{"compound": "Hf0.5Zr0.5O2 in the tetragonal P42/nmc structure with La replacing 6.25% of the cations, charge-balanced by vacancies on 1.56% of the O sites", "system": "epitaxial constraint: polar phase (001), biaxial strain -3%, orientation of lowest energy for this phase, 1 SQS, Hf15Zr15La2O63", "method": "HSE06 on r2SCAN+rVV10 geometries", "remark": "the same calculation in r2SCAN+rVV10 missed its lab check; the tetragonal cell is distorted, and is tetragonal only on average", "energy relative to the polar Pca21 film [meV per formula unit]": -14.0}